Calculated properties

At the LAK ΔSCF on r²SCAN geometries level, a Ta atom (bonded to 5 N at 1.97 to 2.53 Å; 2.0 Å from the defect's centre; in the electrode's outer plane) at an O vacancy (2.0 Å into the monoclinic HfO2(001) from the electrode's outer plane) in a stack of TaN(001)/m-HfO2(001)/TaN(001) stack (remark: atoms' shifts narrowly missed their lab check; one small model of the interface; the stack has a lower, rebuilt form; atoms move off their sites) shows a ΔEB(Ta 4f) relative to the same atom in the defect-free system of -0.06 eV.
At the PBEsol ΔSCF on r²SCAN geometries level, a Ta atom occupying a Hf lattice site neighboring a La atom occupying a Hf lattice site in ZrHfO4 (Pc) (polar orthorhombic phase, Hf and Zr in alternate (001) planes, charge 0, atom: Ta with 7 O at 1.88 to 2.24 Å, part of the defect) (remark: such values missed their lab check, which had only other elements; the frozen core may make Ta's shifts 10 to 20% too large) shows a Ta 4f BE shift referenced to the tantalum-on-hafnium defect with charge +1 of -0.24 eV.
At the PBEsol ΔSCF on r²SCAN geometries level, a S monovacancy neighboring a Ta atom occupying a Mo lattice site in 2H-MoS2 (P6_3/mmc) (2H polytype, at the measured lattice, charge -1, atom: Ta with 5 S at 2.41 to 2.43 Å and 2 Mo at 3.08 Å, part of the defect) (remark: such values missed their lab check, which had only other elements; the frozen core may make Ta's shifts 10 to 20% too large) shows a Ta 4f BE shift referenced to the tantalum-on-molybdenum defect with charge -1 of 0.06 eV.
At the PBEsol ΔSCF on r²SCAN geometries level, a Ta atom occupying a Hf lattice site neighboring a S atom occupying an O lattice site in baddeleyite-type HfO2 (charge +1, on the O site with 3 Hf at 2.04 to 2.14 Å, atom: Ta with 6 O at 1.95 to 2.25 Å and 1 S at 2.32 Å, part of the defect) (remark: such values missed their lab check, which had only other elements; the frozen core may make Ta's shifts 10 to 20% too large) shows a Ta 4f BE shift referenced to the tantalum-on-hafnium defect with charge +1 of -0.40 eV.